DFT results

## trigonal ZrNbC [P3m1], 1 + 1 superlattice
rSCAN results
cell volume per atom: 15 Å3/atom

## rhombohedral Nb3Ti2Mo2 [R-3m]
BEEF-vdW results
cell volume per atom: 17 Å3/atom

## tetragonal CoRuCuAl2 [P4mm], 1 + 1 superlattice
PET-OMat-S (machine-learned potential) results
cell volume per atom: 13 Å3/atom

## hexagonal ordered Ba0.5Ca0.5Si2 [P6/mmm], 2 + 2 superlattice
DFT-r2SCAN results
cell volume per atom: 23 Å3/atom

## tetragonal BaSrCd2Sb4 [P4/nmm], 2 + 2 superlattice
PET-OMAD-S (machine-learned potential) results
cell volume per atom: 30 Å3/atom

## tetragonal Ta2Zr2In2AlGa [P4mm], 3 + 3 superlattice
DFT-PBEsol results
cell volume per atom: 19 Å3/atom

## trigonal Sr2MnZnO2S2 [P3m1]
PET-OMat-S (machine-learned potential) results
cell volume per atom: 20 Å3/atom

## orthorhombic YLuGe2 [Pmma], 1 + 1 superlattice
N12 results
cell volume per atom: 21 Å3/atom

## monoclinic TiSnSe2S2 [P2/m], 2 + 2 superlattice
rev-vdW-DF2 results
cell volume per atom: 23 Å3/atom

## rhombohedral Sc4AuCu2Cd [R-3m]
r²SCAN+D3(BJ) results
cell volume per atom: 18 Å3/atom

## orthorhombic HfZrTi2Ir2 [Pmma], 2 + 2 superlattice
DFT-r2SCAN results
cell volume per atom: 17 Å3/atom

## tetragonal Ti4Mo [I4/m]
DFT-PBEsol results
cell volume per atom: 16 Å3/atom

## AlB2-type NbB2 [P6/mmm]
DFT-PBEsol results
cell volume per atom: 9 Å3/atom

## monoclinic Y2Hf4C3N3 [P2/m], 1 + 1 superlattice
DFT-r2SCAN results
cell volume per atom: 13 Å3/atom

## tetragonal ordered InSe0.5S0.5 [P4/mmm], 1 + 1 superlattice
DFT-r2SCAN results
cell volume per atom: 24 Å3/atom

## CVMo [P3m1], 3 + 3 superlattice
PET-MAD-S 1.6 (machine-learned potential) results
cell volume per atom: 12 Å3/atom

## monoclinic CrTi2HfC2N2 [Cm], 2 + 2 superlattice
MACE-MPA-0 (machine-learned potential) results
cell volume per atom: 10 Å3/atom

## hexagonal Hf4Os2Al3In3 [P-6m2], 1 + 1 superlattice
DFT-PBEsol results
cell volume per atom: 18 Å3/atom

## orthorhombic Ti3S [Cmcm]
r²SCAN+SOC results
cell volume per atom: 15 Å3/atom

## Ga2Se2S [I41md]
SevenNet-0 (machine-learned potential) results
cell volume per atom: 29 Å3/atom

## tetragonal AgCuAuI2Br2 [P-4], 2 + 2 superlattice
DFT-r2SCAN results
cell volume per atom: 31 Å3/atom

## orthorhombic BaSrMgZnN [Pmm2], 2 + 2 superlattice
HSE12 results
cell volume per atom: 26 Å3/atom

## Ba2CuAgSb2 [P-6m2], 1 + 1 superlattice
DFT-r2SCAN results
cell volume per atom: 31 Å3/atom

## MgTaPtAu [P4/mmm], 2 + 2 superlattice
OFR2 results
cell volume per atom: 16 Å3/atom